DFT results

otherwise H-covered Si(001)-2×1, reaction Cl* + H* → HCl(g) (recombinative desorption; both atoms leave one Si atom) with both atoms from the first of two neighbouring top atoms that aren't dimerised (SiH-Cl and GeH-H), 2.36 nm² cell; transition-state theory on rev-vdW-DF2//r2SCAN+rVV10 (remark: r2SCAN+rVV10 missed its lab check on barriers); log10 of the rate constant of crossing the barrier in s⁻¹ (400 °C): -3.8; log10 of the rate constant of crossing the barrier in s⁻¹ (600 °C): 0.3; log10 of the rate constant of crossing the barrier in s⁻¹ (800 °C): 2.9; log10 of the rate constant of crossing the barrier in s⁻¹ (1000 °C): 4.6